Calculated properties

1. SiO₂(101) (α-cristobalite, single SiOH: 4.9 nm⁻²), C atom (in C13H17HfO4; bonded to 3 C and Hf) of the adsorbed product of the step O-Hf(MeCp)2(OMe)* + O3 → O-Hf(MeCp)(OMe)(MeCpO3)* (earlier: Hf(MeCp)2Me(OMe) binds at O-H and loses Me as CH4), coverage 0.61 per nm²: r2SCAN ΔSCF on r2SCAN+rVV10 geometries (remark: its lab check passed, but had no case like this; the product may have lower forms) C 1s BE (vs. E_vac of the adsorbate-free surface, one-point calibration to experiment) 290.54 eV
2. bare Si(100), with buckled dimers (p(2×2)), C atom (bonded to H, N and C, and to Si of the surface; one of 2 alike) of intact adsorbed pyrrole, coverage 0.85 per nm²: PBEsol ΔSCF on r2SCAN+rVV10 geometries C 1s BE (vs. E_vac of the adsorbate-free surface, one-point calibration to experiment) 289.91 eV
3. bare Ir(111) slab, C atom (bonded to 3 H and O) of intact adsorbed SiMe3(OMe), coverage 0.98 per nm²: RPBE ΔSCF on r2SCAN+rVV10 geometries (remark: its lab check passed, but had no case like this) C 1s binding energy (referenced to the Fermi level, calibrated to one measured line) 285.58 eV
4. clean CoSi₂(111) with the surface stacking sequence Si/Co/Si, C atom (bonded to 3 H and Si; one of 2 alike) of intact adsorbed SiMe2(NMe2)2, coverage 0.91 per nm²: r2SCAN ΔSCF on r2SCAN+rVV10 geometries (remark: its lab check passed, but had no case like this; the hole is probably overscreened in this small cell) C 1s binding energy (referenced to the Fermi level, calibrated to one measured line) 284.93 eV
5. bare alpha-Al₂O₃ (0001), C atom (in CH3; bonded to 3 H, and to Al of the surface; one of 2 alike) of reacted GaMe3 (split into CH3Ga (on O) and 2 × CH3 (on Al)), coverage 0.73 per nm²: HSE06 ΔSCF on r2SCAN+rVV10 geometries (remark: its lab check passed, but had no case like this; other products may be lower) C 1s BE (vs. E_vac of the adsorbate-free surface, one-point calibration to experiment) 287.85 eV
6. clean C54-TiSi₂(001), C atom (bonded to H and 2 C, and to Ti of the surface; one of 2 alike) of intact adsorbed thiophene, coverage 0.64 per nm²: r2SCAN ΔSCF on r2SCAN+rVV10 geometries (remark: its lab check passed, but had no case like this; the thin slab distorts; the surface is metastable, as it has a lower form) C 1s binding energy (referenced to the Fermi level, calibrated to one measured line) 284.31 eV
7. bare Ru(0001), C atom (bonded to H, 2 C and Ru, and to 2 Ru of the surface) of intact adsorbed (benzene)(1,3-cyclohexadiene)ruthenium, coverage 0.99 per nm²: r2SCAN ΔSCF on r2SCAN+rVV10 geometries (remark: its lab check passed, but had no case like this; partly dissociated, with a bond stretched by over 18%; at best metastable, as a reacted form is lower) C 1s binding energy (referenced to the Fermi level, calibrated to one measured line) 284.65 eV
8. Mo(110) surface with a 1/2 ML (2×1) oxygen overlayer in threefold sites, C atom (bonded to 3 H and C) of intact adsorbed EtOH, coverage 0.89 per nm²: RPBE ΔSCF on r2SCAN+rVV10 geometries (remark: the hole is probably overscreened in this small cell) C 1s binding energy (referenced to the Fermi level, calibrated to one measured line) 285.88 eV
9. β-Si3N4(0001) with 6.0 F and 6.0 NH per nm², C atom (in C4H10AlO; bonded to H, O and 2 C) of reacted AlMe2(OiPr) (split into C4H10AlFO (with F from the slab, on F) and CH3 (on Si)), coverage 0.67 per nm²: r2SCAN ΔSCF on r2SCAN+rVV10 geometries (remark: its lab check passed, but had no case like this; other products may be lower) C 1s BE (vs. E_vac of the adsorbate-free surface, one-point calibration to experiment) 291.28 eV
10. amorphous HfO₂ capacitor with Ti₃AlC(001) electrodes, mean line of the regular C atoms inside the electrode in a stack: LAK ΔSCF on r2SCAN geometries (remark: one small model of the interface) C 1s binding energy relative to the Fermi level, calibrated to one measured line 282.11 eV
11. bare MgO(100), C atom (bonded to 3 H and C) of intact adsorbed EtOH, coverage 0.71 per nm²: HSE06 ΔSCF on r2SCAN+rVV10 geometries C 1s BE (vs. E_vac of the adsorbate-free surface, one-point calibration to experiment) 289.97 eV
12. Ge(100)-p(2×2) (clean, buckled dimers), C atom (in CH3; bonded to 3 H, and to Ge of the surface) of reacted GaMe3 (split into C2H6Ga (on Ge) and CH3 (on Ge)), coverage 0.78 per nm²: r2SCAN ΔSCF on r2SCAN+rVV10 geometries (remark: its lab check passed, but had no case like this; other products may be lower) C 1s BE (vs. E_vac of the adsorbate-free surface, one-point calibration to experiment) 288.58 eV